TcGa2Sn (P21/c) / r2SCAN+rVV10 / upshift of the highest-wavenumber Raman line at 1% compressive linear strain: 16.9 cm⁻¹